DFT results

Crystal, Space group, System, Theory, Remark, net spin within the atom's Voronoi cell [electrons]
diamond cubic silicon, Fd-3m, "substitutional Co, charge -2, spin 3/2, about Td symmetry, nucleus: Si with 4 Si at 2.35 to 2.36 Å, 5.94 Å from the atom with the most spin, mean of 12 alike", PBEsol on HSE06 geometries, sensitive to the k-mesh, 0.020
4H-silicon carbide, -, "substitutional Cu on the Si site, 4H polytype, charge +1, spin 1, on the hexagonal site of Si, about C1 symmetry, nucleus: Si with 4 C at 1.86 to 1.89 Å, 1.86 Å from the atom with the most spin", DD-PBE0 on HSE06 geometries, -, 0.012